r²SCAN gives CsInSe2 (space group C2/c, monoclinic) a mean distance from In to its 4 nearest neighbours of 2.608 Å.
r²SCAN predicts that AlIn3S4Se2 (space group Cm, monoclinic) has a mean distance from In to its 4 nearest neighbours of 2.523 Å and a mean distance from Al to its 4 nearest neighbours of 2.307 Å.
HSE predicts that In3Ga2AlP2As4 (space group P1, triclinic) has a mean distance from In to its 4 nearest neighbours of 2.600 Å.
HSE predicts that In3AlSb3As (space group Cm, monoclinic) has a mean distance from In to its 4 nearest neighbours of 2.783 Å.
r²SCAN predicts that InGaN2 (space group Cm, monoclinic) has a mean distance from In to its 4 nearest neighbours of 2.138 Å and a mean distance from Ga to its 4 nearest neighbours of 1.986 Å.
r²SCAN gives InGa2Al3As4Sb2 (space group Cm, monoclinic) a mean distance from In to its 4 nearest neighbours of 2.666 Å and a mean distance from Ga to its 4 nearest neighbours of 2.521 Å.
HSE gives AlInGa2P3As (space group Cm) a mean distance from In to its 4 nearest neighbours of 2.551 Å and a mean distance from Al to its 4 nearest neighbours of 2.387 Å.
HSE gives Cd3In2GaP3Se3 (space group Cm, monoclinic) a mean distance from In to its 4 nearest neighbours of 2.588 Å and a mean distance from Ga to its 4 nearest neighbours of 2.420 Å.
r²SCAN gives In2GaAl3As4Sb2 (space group Cm, monoclinic) a mean distance from In to its 4 nearest neighbours of 2.675 Å and a mean distance from Ga to its 4 nearest neighbours of 2.542 Å.
r²SCAN gives InGaAl2P3As (space group Cm, monoclinic) a mean distance from In to its 4 nearest neighbours of 2.559 Å and a mean distance from Ga to its 4 nearest neighbours of 2.385 Å.
r²SCAN gives Al2In2AsBi3 (space group Pmm2, orthorhombic) a mean distance from In to its 4 nearest neighbours of 2.838 Å.
r²SCAN gives In2S2Te (space group Cc, monoclinic) a mean distance from In to its 4 nearest neighbours of 2.609 Å.
HSE predicts that ZnInGaTe2Se2 (space group C2) has a mean distance from In to its 4 nearest neighbours of 2.698 Å and a mean distance from Ga to its 4 nearest neighbours of 2.541 Å.
r²SCAN gives Cu2AlInSeSTe2 (space group P1, triclinic) a mean distance from In to its 4 nearest neighbours of 2.681 Å.
HSE gives AlInGaBAs4 (space group Pm, monoclinic) a mean distance from In to its 4 nearest neighbours of 2.583 Å and a mean distance from Al to its 4 nearest neighbours of 2.443 Å.
HSE gives InGa2P2As (space group P1, triclinic) a mean distance from In to its 4 nearest neighbours of 2.562 Å.